When ordered Sn0.25Ge0.125Si0.625 (#38) is calculated with r2SCAN+rVV10 (remark: doubtful: it includes the strain energy of another functional's geometry), the ΔE_mix vs. Amm2 Ge3Si5 and Amm2 Sn3Si5 is -16.18 meV atom⁻¹.